First-principles data

We ran rev-vdW-DF2 on the H2* + I* → HI* + H* step on the Al/Sc-terminated (111) facet of Al3Sc (remark: this method missed its lab check; a lower path, on which other bonds change too, may exist) and found that its Ea relative to separately adsorbed reactants is 1.57 eV.
When a rearranged variant of OH/a-SiO2 after 0.7 F-for-OH substitutions per nm² (1.45 nm² surface cell) is calculated with HSE06//r²SCAN+rVV10 (remark: one patch of a glass that a learned potential made), the E_HOMO of the slab's top half (vs. vacuum level) is -9.08 eV and the LUMO level of the upper half of the slab relative to vacuum is -1.58 eV.
When gaseous GeCl2Br⁻ (singlet, anion of: bromodichlorogermyl radical) is calculated with ωB97X-D3(BJ), the Hirshfeld charge of the germanium atom is 0.06 e, the Hirshfeld partial charge on each chlorine atom is -0.35 e and the Hirshfeld charge of the bromine atom is -0.36 e.
We ran RPBE on r²SCAN geometries on Al on Si's site at the stacking fault on (110) in MoSi2 [I4/mmm] (with a shift of 1/4[1-11]) (remark: not checked against measurements) and found that its segregation energy at the site closest to the fault plane (negative = bound) is -0.113 eV.
When an In atom (bonded to 5 O at 2.01 to 2.36 Å) in InGaZnO4 (amorphous) (quenched sample no. 4, free of defects) is calculated with r2SCAN (remark: such values missed their lab check, which had only other elements; a learned potential made the glass), the nuclear quadrupole interaction constant C_Q(¹¹⁵In) is -253 MHz and the electric-field-gradient (EFG) asymmetry η is 0.28.
When the reaction [C4H9S]* + ZrCl4 → Cl* + [C4H9S]ZrCl3* at a full inhibitor layer of butanethiol (bound by BuSH → C4H9S* + ½ H2; 5.6 per nm²), less one molecule per cell, on clean TiN(100) surface (1.78 nm² slab cell, gas phase at 10 Pa) is calculated with transition-state theory on r²SCAN+rVV10 (remark: not checked against measurements; from a constrained structure, not a true saddle; the reference layer relaxed to a lower form; with estimated vibrations), the log10 of the reactive sticking coefficient at 250 °C is -12.5.
When silicon–carbon bond cleavage by the F⁻ ion in water for SiC or SiCO modeled as the cluster Si(OH)2F-CH2SiH3 (microsolvated by 3 extra waters, 1 mol/L etchant, associative route) is calculated with ωB97M-V/SMD//B3LYP-D4 (remark: this method missed its lab check), the ΔGRC relative to isolated reactants (T = 25 °C) is 16.0 kJ mol⁻¹, the Gibbs free energy of the first transition state (Si-F bond formation) relative to the separated reactants at 25 °C is 34.3 kJ mol⁻¹, the Gibbs free energy of the intermediate (adduct) relative to the separated reactants at 25 °C is 17.5 kJ mol⁻¹, the Gibbs energy at 25 °C of the second transition state, where the Si–C bond is cleaved and hydrogen is transferred, referenced to infinitely separated reactants is 143.5 kJ mol⁻¹ and the ΔG(separated reactants → product complex) at 25 °C is -77.8 kJ mol⁻¹.
We ran r²SCAN+rVV10 with PBEsol's Born charges and ε∞ on rutile-phase TiO2 containing 2 Gd in place of Ti and 1 vacant O site per 12 formula units (lowest-energy configuration found, relaxed to zero stress, space group P1, ideal rutile axes with a ≤ b, single domain at 0 K and constant strain) (remark: this method missed its lab check; the rutile cell is partly reconstructed; the rutile cell can't hold a distortion that may lower it; seems to include a switch that may be irreversible; the cell is polar, so this may be a frozen ferroelectric's response; undoped rutile TiO2 comes out much too soft) and found that its c-axis large-signal dielectric constant κ for a ±1 MV/cm field swing is 143, its P_ind (1 MV/cm, c axis, stiffer polarity) is 4.95 μC/cm2, its stored energy density at 1 MV/cm along c (stiffer field polarity) is 2.31 J/cm³, its induced dipole moment per unit volume at 1 MV/cm along +c or −c, whichever is dielectrically softer is 20.12 μC/cm2 and its c-axis energy storage density (ESD) at 1 MV/cm for the softer polarity is 6.48 J/cm³.
When the O-site N dopant in amorphous InGaZnO (In/Ga/Zn = 1/4/1) (site average) is calculated with r2SCAN (remark: a learned potential made the glass; not checked against measurements, and a related check on crystals missed; a single hole may be bound too weakly), the effective U parameter (correlation energy) is 0.31 eV.
When the elementary step CHNH2* + * → NH2* + CH* on Cu(111) is calculated with harmonic transition-state theory on RPBE//rev-vdW-DF2, the decadic logarithm of the forward rate coefficient in s⁻¹ at 200 °C is -3.4, the decadic logarithm of the forward rate coefficient in s⁻¹ at 300 °C is -0.7, the decadic logarithm of the forward rate coefficient in s⁻¹ at 400 °C is 1.2 and the common logarithm of the rate constant of the back reaction in s⁻¹ per site, at 300 °C and unit coverages is 5.2.
We ran PBEsol on a single Mo adatom on one layer of pseudomorphic Ru on Rh(111) (remark: the same calculation in r2SCAN+rVV10 missed its lab check on metal adatoms; the added element's arrangement is assumed) and found that its atomic adsorption energy with respect to the isolated atom (negative means binding) is -6.499 eV.
We ran RPBE//r²SCAN+rVV10 on the reaction 1/2 Br2(g) → Br(surface) on initially clean Si(100)-p(2×2) with buckled dimers after adsorption of 6.8 Br atoms per nm² (1.18 nm² surface cell) (remark: r2SCAN+rVV10 missed its lab check on metals) and found that its mean reaction energy between zero coverage and this coverage is -1.92 eV and its average reaction energy from 5.1 per nm² to this coverage is -1.81 eV.
We ran LAK on r²SCAN geometries on an O atom (bonded to 2 In, 1 Ga and 1 Zn; 2.81 Å from the defect) at interstitial H (charge -1; as a hydroxyl; nearest metals Zn at 2.3 Å, Zn at 2.4 Å, Ga at 2.7 Å, Zn at 2.7 Å and Ga at 2.7 Å) in amorphous In-Ga-Zn oxide (In:Ga:Zn = 2:2:1) (remark: such values missed their lab check; a learned potential made the glass; the structure isn't a minimum in HSE06; metals trap two of the electrons, and in HSE06 such forms are almost never as stable as charge +1) and found that its nuclear quadrupole coupling constant C_Q of ¹⁷O is -1.49 MHz.
We ran r²SCAN+rVV10 on the reaction F* + BF2* → BF3 (ligand's removal by a reducing agent's fragment; following BF3 → BF2* + F*; the grafted B is bonded to two Mo of the surface) on unpassivated Mo(110) surface (1.12 nm² surface cell) (remark: not checked against measurements; a higher saddle may lie on the way) and found that its max(Ej − Ei) over all states i and later states j of the reaction path, including the desorbed state is 0.89 eV.
When the etch step (*N)2(*NH)Hf(NH2) + HF(g) + H2O(g) → (*N)2(*NH)HfF + H2O(g) + NH3(g) (HF replacing NH2, with H2O as the proton's relay; Hf in place of the reacting Si atom; the site also has a dative bond to *NH) on β-Si3N4(0001) with 6.0 NH2 and 6.0 NH per nm² (1.50 nm² cell) is calculated with r²SCAN+rVV10 (remark: this method missed its lab check on barriers; a barrierless path may exist; a higher saddle may lie on the way; the saddle covers only a later part of the step; the saddle may be that of another motion), the forward barrier from the starting geometry of the path is 0.36 eV, the saddle-point energy relative to the separated-reactant asymptote is -2.21 eV and the max(E_later − E_earlier) over all pairs of states on the reaction pathway, desorption included is 1.19 eV.
When the reaction N(surface) + 3 HCl(g) → 3 Cl(surface) + NH3(g) on initially clean (10-10) surface of AlN after 3.2 N per nm² have each been replaced by 3 Cl (0.93 nm² surface cell) is calculated with HSE06//r²SCAN+rVV10 (remark: not checked against measurements), the mean reaction energy between zero coverage and this coverage is -3.76 eV and the average reaction energy from 2.2 per nm² to this coverage is -2.03 eV.